{"compound": "NbW₃S₃Se₅", "space_group": "Cm, No. 8", "system": "neutral W vacancy (site 2 of 3), periodic cell with 24 atoms", "method": "r2SCAN+D3(BJ)", "remark": "doubtful: the cell, or its vacuum, may be too small for this result", "DOS near EF (about ±0.4 eV) [states/eV per atom]": 0.141}
{"compound": "Mg5Zn2In", "space_group": "Fmmm", "system": "neutral O interstitial, 32-atom cell", "method": "DFT-HSE06", "DOS near EF (about ±0.4 eV) [states/eV per atom]": 0.319}